Computed values

1. defect-free O site near the all-amorphous interface of HfO₂ on InGaZn₄O₇, 2.9 Å into the amorphous InGaZn4O7 from interface 2, total charge +1, reaction: O-H → H on another O, sought towards the channel's middle: HSE06 + transition-state theory with a kT/h prefactor (remark: one path at one site in one model; the reactants have a lower arrangement; not checked against measurements) log10 of the ZPE-corrected forward rate constant in s⁻¹ at 125 °C 10.1, log10 of the ZPE-corrected forward rate constant in s⁻¹ at 400 °C 11.5
2. α-quartz SiO₂(0001) at a coverage of 9.7 F nm⁻², etch step (*O)2SiF2 + CF2(g) → (*O)SiF2-CF2-*O (CF2 inserting into the Si-O back bond), 1.44 nm² cell: RPBE//r2SCAN+rVV10 (remark: r2SCAN+rVV10 missed its lab check on barriers) activation energy Ea with respect to the adsorbed reactant state 1.14 eV, transition state energy ETS referenced to the free reactants 1.25 eV, reverse barrier height 1.18 eV, effective activation energy Ea,eff (greatest rise from any state to any later state) 1.25 eV